Calculated properties

Task: estimate the DFT-r2SCAN result for a (100) slab of Mg3ZnO4 [Imm2, #44] (8.7 Å film).
Answer: electron affinity 2.40 eV

Task: estimate the DFT-r2SCAN result for LaGaAl2O6 [P-1, #2] (remark: doubtful).
Answer: orientationally averaged effective hole mass (harmonic average) 1.228 mₑ

Q: What does MACE-MPA-0 (machine-learned potential) give for Ba2CuSi2O7 [P-421m, #113]?
A: The G_H is 35.83 GPa, the modulus of elasticity (Hill average) is 93.17 GPa, the stiffness matrix element C11 is 134.4 GPa, the stiffness matrix element C12 is 63.91 GPa, the stiffness matrix element C13 is 50.36 GPa and the stiffness matrix element C33 is 108.8 GPa.

Q: What does DFT-HSE06 give for a (110) slab of copper antimony disulfide [C2/c, #15] (9.8 Å film) (remark: doubtful: this k-mesh is coarse for a metal)?
A: The ionization potential is 5.30 eV.
In experiments on CuSbS2 (Pnma), the ionisation energy is 4.98 eV (surface cleaned in vacuo, no thermal treatment, Sb- and S-rich surface, XPS).

Task: estimate the DFT-PBEsol result for Fe at the Co position (4-fold site) in Hf2Co12Si7 [P-6, #174] (1 in 24) (remark: doubtful).
Answer: substitution energy 0.32 eV

Task: estimate the HSEsol result for a (11-20) slab of LaRhGe [P63/mmc, #194] (6.4 Å film).
Answer: density of states within about 0.2 eV of the Fermi energy 0.804 states/eV per atom

Q: What does HISS give for a (110) slab of La2O [P4/mmm, #123] (10.2 Å film)?
A: The calculated bandgap energy is 0.00 eV.

Q: What does DFT-HSE06 give for Bi substituting for P in chalcopyrite CdSnP2 [I-42d] (1 in 16)?
A: The substitution energy is 0.92 eV.